[r²SCAN ΔSCF on r²SCAN+rVV10 geometries] OH/H-terminated Si(100)-(2×1) (one of each per dimer, all OH on the same side of the dimer row), C atom (bonded to 3 H and Al) of intact adsorbed AlMeCl2, adsorbed at a surface density of 0.85 × 10¹⁴ per cm² (remark: not checked against measurements; the surface is metastable, as it has a lower form): core-level C 1s binding-energy shift (relative to C bonded to 3 H and Al in gaseous AlMeCl2) = -2.14 eV, initial-state part of the C 1s shift (relative to C bonded to 3 H and Al in gaseous AlMeCl2) = -1.10 eV, final-state (screening) part of the C 1s shift (relative to C bonded to 3 H and Al in gaseous AlMeCl2) = -1.04 eV
[HSE06 ΔSCF on r²SCAN+rVV10 geometries] F-terminated m-HfO2(-111) (18.3 F nm⁻²), C atom (bonded to 3 H and N; C-N 1.46 Å; one of 2 alike) of intact adsorbed Hf(NEtMe)4, adsorbed at a surface density of 0.76 × 10¹⁴ per cm² (remark: not checked against measurements; the surface is metastable, as it has a lower form; a bond of the surface opens): core-level C 1s binding-energy shift (relative to C bonded to 3 H and N in gaseous Hf(NEtMe)4, a mean over 4 such atoms) = 0.40 eV
[r²SCAN ΔSCF on r²SCAN+rVV10 geometries] bare anatase TiO2(101), C atom (bonded to 2 H, C and S) of intact adsorbed EtSH, coverage 0.86 per nm² (remark: not checked against measurements): core-level C 1s binding-energy shift (relative to C bonded to 2 H, C and S in gaseous EtSH) = -0.50 eV, initial-state part of the C 1s shift (relative to C bonded to 2 H, C and S in gaseous EtSH) = 0.81 eV, final-state (screening) part of the C 1s shift (relative to C bonded to 2 H, C and S in gaseous EtSH) = -1.31 eV
[HSE06 ΔSCF on r²SCAN+rVV10 geometries] α-cristobalite SiO2(101) surface with 4.9 single silanol groups per nm², C atom (in C8H17FeN2; bonded to 3 H and C; C-C 1.53 Å; one of 4 alike) of the adsorbed product of the step O-H* + Fe(iPr-amd)2 → O-Fe(iPr-amd)* + HiPr-amd (iPr-amd = N,N'-diisopropylacetamidinato), adsorbed at a surface density of 0.61 × 10¹⁴ per cm² (remark: not checked against measurements; the product may have lower forms; less sure, as electrons probably drifted into a level that the hole pulls down): core-level C 1s binding-energy shift (relative to C bonded to 4 H in gaseous CH4) = -0.87 eV
[RPBE ΔSCF on r²SCAN+rVV10 geometries] bare W(110), C atom (in C5H7O2; bonded to H and 2 C, and to W of the surface) of the adsorbed product of the step Cu(acac)2 → Cu(acac)* + acac*, coverage 0.88 per nm² (remark: not checked against measurements; the product may have lower forms): core-level C 1s binding-energy shift (relative to C bonded to 4 H in gaseous CH4, after adding the adsorbate-free surface's work function) = -1.96 eV
[PBEsol ΔSCF on HSE06 geometries] SiO2/4H-SiC(11-20) system with nitrogen incorporation, C atom (bonded to 1 C at 1.63 Å and 3 Si at 1.91 to 1.95 Å; bonded to the added C; 3.6 Å into the 4H-SiC from the interface) at C on Si's site (charge 0; 2.3 Å into the 4H-SiC from the interface) in a stack (remark: atoms' shifts narrowly missed their lab check; one small model of the interface): core-level C 1s binding-energy shift (relative to the mean line inside the 4H-SiC without the defect) = 0.65 eV, initial-state part of the C 1s shift (relative to the mean line inside the 4H-SiC without the defect) = 0.70 eV, final-state (screening) part of the C 1s shift (relative to the mean line inside the 4H-SiC without the defect) = -0.05 eV
[HSE06 ΔSCF on r²SCAN+rVV10 geometries] adsorbate-free β-Si3N4(0001), C atom (bonded to 2 H and C, and to Si of the surface) of intact adsorbed C2H4, adsorbed at a surface density of 0.67 × 10¹⁴ per cm² (remark: not checked against measurements; the surface is metastable, as it has a lower form): core-level C 1s binding-energy shift (relative to C bonded to 2 H and C in gaseous C2H4) = -1.44 eV
[HSE06 ΔSCF on r²SCAN+rVV10 geometries] hydroxylated α-Al2O3(1-102), with 4.1 terminal OH and 4.1 bridging OH per nm², C atom (in CH3; bonded to 3 H, and to Al of the surface) of reacted AlMe3 (split into C2H6Al (on Al and O) and CH3 (on Al)), coverage 0.82 per nm² (remark: not checked against measurements; other products may be lower): core-level C 1s binding-energy shift (relative to C bonded to 3 H and Al in gaseous AlMe3) = -1.93 eV
[r²SCAN ΔSCF on r²SCAN+rVV10 geometries] O(2×2)/Ru(0001) surface with hcp-site O at 1/4 ML coverage, C atom (bonded to H, 2 C and Ru; one of 5 alike) of intact adsorbed (benzene)(1,3-cyclohexadiene)ruthenium, adsorbed at a surface density of 0.99 × 10¹⁴ per cm² (remark: not checked against measurements; partly dissociated, with a bond stretched by over 18%; at best metastable, as a reacted form is lower): core-level C 1s binding-energy shift (relative to C bonded to H, 2 C and Ru in gaseous Ru(C6H6)(chd), a weighted mean over 10 such atoms, after adding the adsorbate-free surface's work function) = -0.07 eV, initial-state part of the C 1s shift (relative to C bonded to H, 2 C and Ru in gaseous Ru(C6H6)(chd), a weighted mean over 10 such atoms, after adding the adsorbate-free surface's work function) = 1.81 eV, final-state (screening) part of the C 1s shift (relative to C bonded to H, 2 C and Ru in gaseous Ru(C6H6)(chd), a weighted mean over 10 such atoms, after adding the adsorbate-free surface's work function) = -1.88 eV
[HSE06 ΔSCF on r²SCAN+rVV10 geometries] bare MgO(100), C atom (bonded to 3 F and C; C-F 1.33 to 1.37 Å, C-C 1.53 Å) of intact adsorbed hexafluoroacetylacetone (enol), coverage 0.71 per nm² (remark: not checked against measurements; at best metastable, as a reacted form is lower; a bond of the surface opens; less sure, as electrons probably drifted into a level that the hole pulls down): core-level C 1s binding-energy shift (relative to C bonded to 3 F and C in gaseous Hhfac, 1.34, 1.34, 1.34 and 1.52 Å from its heavy neighbours) = -2.55 eV
[HSE06 ΔSCF on r²SCAN+rVV10 geometries] hydroxylated (-111) face of monoclinic-phase ZrO2 bearing 4.5 bridging OH groups per square nanometer, C atom (bonded to 3 H and C; one of 2 alike) of intact adsorbed AlMe2(OiPr), adsorbed at a surface density of 0.75 × 10¹⁴ per cm² (remark: not checked against measurements; a bond of the surface opens): core-level C 1s binding-energy shift (relative to C bonded to 3 H and C in gaseous AlMe2(OiPr)) = -1.00 eV
[PBEsol ΔSCF on r²SCAN+rVV10 geometries] bare Al(111) slab, C atom (bonded to O and 2 C) of intact adsorbed hexafluoroacetylacetone (enol), adsorbed at a surface density of 0.91 × 10¹⁴ per cm² (remark: not checked against measurements): core-level C 1s binding-energy shift (relative to C bonded to O and 2 C in gaseous Hhfac, 1.23, 1.43 and 1.54 Å from its heavy neighbours, after adding the adsorbate-free surface's work function) = -4.18 eV
[r²SCAN ΔSCF on r²SCAN+rVV10 geometries] bare Mo(110) slab, C atom (in C6H5S; bonded to H and 2 C, and to Mo of the surface; C-C 1.43 to 1.44 Å, C-surface Mo 2.55 Å; one of 2 alike) of reacted PhSH (split into C6H5S (on Mo) and H (on Mo)), adsorbed at a surface density of 0.89 × 10¹⁴ per cm² (remark: not checked against measurements; other products may be lower): core-level C 1s binding-energy shift (relative to C bonded to H and 2 C in gaseous PhSH, C-C 1.39 to 1.40 Å, after adding the adsorbate-free surface's work function) = -0.95 eV, initial-state part of the C 1s shift (relative to C bonded to H and 2 C in gaseous PhSH, C-C 1.39 to 1.40 Å, after adding the adsorbate-free surface's work function) = 1.79 eV, final-state (screening) part of the C 1s shift (relative to C bonded to H and 2 C in gaseous PhSH, C-C 1.39 to 1.40 Å, after adding the adsorbate-free surface's work function) = -2.74 eV
[r²SCAN ΔSCF on r²SCAN+rVV10 geometries] bare AlN(10-10) surface, C atom (bonded to 2 F and C, and to N of the surface) of intact adsorbed hexafluorobutadiene, adsorbed at a surface density of 1.08 × 10¹⁴ per cm² (remark: not checked against measurements; at best metastable, as a reacted form is lower): core-level C 1s binding-energy shift (relative to C bonded to 2 F and C in gaseous C4F6) = -1.21 eV, initial-state part of the C 1s shift (relative to C bonded to 2 F and C in gaseous C4F6) = 0.00 eV, final-state (screening) part of the C 1s shift (relative to C bonded to 2 F and C in gaseous C4F6) = -1.21 eV
[r²SCAN ΔSCF on r²SCAN+rVV10 geometries] bare Pd(111), C atom (bonded to H, N and C, and to Pd of the surface; one of 2 alike) of intact adsorbed pyridine, coverage 0.95 per nm² (remark: not checked against measurements): core-level C 1s binding-energy shift (relative to C bonded to H, N and C in gaseous pyridine, after adding the adsorbate-free surface's work function) = -1.22 eV, initial-state part of the C 1s shift (relative to C bonded to H, N and C in gaseous pyridine, after adding the adsorbate-free surface's work function) = 1.78 eV, final-state (screening) part of the C 1s shift (relative to C bonded to H, N and C in gaseous pyridine, after adding the adsorbate-free surface's work function) = -3.00 eV
[RPBE ΔSCF on r²SCAN+rVV10 geometries] bare Cu(111) slab, C atom (bonded to H, 2 C and Ru; one of 5 alike) of intact adsorbed RuCpEt(CO)2, adsorbed at a surface density of 1.14 × 10¹⁴ per cm² (remark: not checked against measurements; a charge-transfer final state, so the main line may lie higher): core-level C 1s binding-energy shift (relative to C bonded to H, 2 C and Ru in gaseous RuCpEt(CO)2, after adding the adsorbate-free surface's work function) = -0.80 eV
[HSE06 ΔSCF on r²SCAN+rVV10 geometries] H–Ge(100)(2×1) with one Ge–H bond per dimer atom, C atom (in C4H10AlO; bonded to 3 H and C; one of 2 alike) of the adsorbed product of the step Ge-H* + AlMe2(OiPr) → Ge-AlMe(OiPr)* + CH4, adsorbed at a surface density of 0.78 × 10¹⁴ per cm² (remark: not checked against measurements; the product may have lower forms): core-level C 1s binding-energy shift (relative to C bonded to 3 H and C in gaseous AlMe2(OiPr)) = -0.99 eV